With r2SCAN-D4//rev-vdW-DF2, we obtain for solid C20H44Cl2N4Si2 (SMILES CC(C)(C)N1CCN(C(C)(C)C)[Si]1(Cl)[Si]1(Cl)N(C(C)(C)C)CCN1C(C)(C)C) (molecular solid, P21/c, 4 f.u. per primitive cell) (remark: the same calculation in rev-vdW-DF2 missed its lab check on differences between like compounds) a static sublimation energy (no vibrations) of 123.9 kJ/mol, a sublimation enthalpy at 298 K (estimated as the static energy minus 2RT) of 118.9 kJ/mol and a D4 dispersion part of the static sublimation energy of 89.8 kJ/mol.
With RPBE//rev-vdW-DF2, we obtain for the reaction ZrCp2Cl2* + AlH3* → ZrCp2Cl* + AlH3Cl* on Al-terminated D023-ZrAl3(110) (remark: this method puts whole depositions too far uphill) a reaction energy (each species adsorbed separately) of 0.07 eV.